DFT results

GeSiO4 (P21/c), (010) surface, 6.6 Å film
functional: DFT (PBE)
electron affinity χ: 5.57 eV

W2MoS6, neutral S vacancy (next to 2 Mo and 1 W) in a sheet, 27-atom cell
functional: DFT (PBE)
electron affinity χ: 4.74 eV

Ge₅SSe₂Te₂(010) surface (#8), 6.0 Å slab
functional: DFT (LDA)
remark: doubtful: the cell's symmetry or starting geometry may have kept it from a lower structure
electron affinity χ: 4.47 eV

ZrTiO4 (P2/c), (010) surface, 11.0 Å film
functional: DFT (PBEsol)
electron affinity χ: 3.04 eV

In₅P₄As(100) surface (#119), 4.2 Å slab
functional: DFT (r2SCAN)
electron affinity χ: 3.49 eV

HfNI (R-3m), sheet, 3 layers
functional: DFT (r2SCAN)
electron affinity χ: 4.02 eV

A-type lanthanum oxide(101̄1) surface, 11.8 Å slab
functional: DFT (PBEsol)
electron affinity χ: 1.12 eV
lab value: La2O3 (P-3m1): electron affinity = 1.9 eV

ZnCdS₂(112̄0) surface (#156), 9.8 Å slab
functional: DFT (PBEsol)
electron affinity χ: 4.11 eV

SnHfO₄(001) surface (#13), 7.9 Å slab
functional: PBE+rVV10L
electron affinity χ: 3.88 eV

ZnO (F-43m), (110) surface, 6.5 Å film
functional: DFT (PBE)
electron affinity χ: 4.62 eV
lab value: ZnO (phase not stated): electron affinity = 4.1 eV (from conduction band level)

ZnCdCl₄ (#12), 2D slab, layer number N = 1
functional: HSE06@PBE
electron affinity χ: 3.38 eV

ZrHfS₄(010) surface (#11), 7.5 Å slab
functional: DFT (PBEsol)
electron affinity χ: 4.49 eV

Sn2Ge2S3Te (Pm), sheet, 1 layer
functional: HSE06@PBE
remark: doubtful
electron affinity χ: 4.01 eV

BiTeI (bismuth telluroiodide) (#156), 2D slab, N = 3 layers
functional: HSE06@PBE
remark: doubtful
electron affinity χ: 3.77 eV

SiGe (P3m1), (11-20) surface, 5.9 Å film, hydrogen-capped
functional: DFT (PBE)
electron affinity χ: 2.91 eV

WSeTe (#164), 2D slab, N = 4 layers
functional: rSCAN
electron affinity χ: 3.47 eV

In₂TeSe (#156), 2D slab, N = 2 layers
functional: DFT (LDA)
electron affinity χ: 4.69 eV

CaF₂ (calcium fluoride), (010)-oriented film, thickness ~8 Å, Br replacing the outermost F atoms
functional: PBE0@PBE
electron affinity χ: 2.54 eV

SnHfS₄ (#10), 2D slab, layer number N = 1
functional: r²SCAN+D3(BJ)
electron affinity χ: 6.19 eV

AlBN₂, (112̄0)-oriented film, ~7 Å slab cut parallel to the {110} planes of the cubic parent structure
functional: DFT (PBEsol)
electron affinity χ: 2.89 eV

CdSrSbF(100) surface (#129), 4.4 Å slab
functional: RPBE
electron affinity χ: 2.63 eV

TiAu₂MgGe₂(112̄0) surface (#160), 4.3 Å slab
functional: DFT (PBEsol)
electron affinity χ: 4.35 eV

HfSn3Se6S2, sheet
functional: DFT (r2SCAN)
electron affinity χ: 5.80 eV

wurtzite ZnSe (P63mc), (10-10) surface, 3.5 Å film
functional: HSE06@PBE
electron affinity χ: 3.28 eV
lab value: ZnSe (cubic, F-43m): electron affinity = 4.09 eV